Task: estimate the r²SCAN+D3(BJ) result for a substitutional strontium impurity at the lanthanum site in LaAl₃O₆ [C2/c] (site fraction 1/4).
Answer: net μ_spin per cell 1 μ_B and maximum site-projected spin moment 0.369 μ_B

Task: estimate the r²SCAN+rVV10 result for neutral interstitial helium in Rb₂CaCdF₆ [Fm3̄m] (40-atom supercell, elemental reference states) (remark: doubtful: it includes the strain energy of another functional's geometry).
Answer: energy of formation 0.5 eV